First-principles data

- InSb (indium antimonide), P interstitial: HSE (remark: a lower state may be missing; this method missed its lab check) upper limit of the stable charge-state range 1 e, lowest thermodynamically stable charge state 0.00 e
- N-terminated (10$\bar{1}$1) surface of epsilon-phase TaN containing one Br-on-Ta point defect at a depth of 3.3 Å: rev-vdW-DF2 Δz of Br from the topmost clean-surface atoms (positive outward) -2.74 angstrom, off-center displacement of Br 0.67 angstrom, distance from the bromine atom to its nearest nitrogen neighbor 2.40 angstrom, distance from the bromine atom to its nearest tantalum neighbor 2.43 angstrom, q$_{Bader}$(Br) -0.32 e, maximum host-atom displacement 0.36 angstrom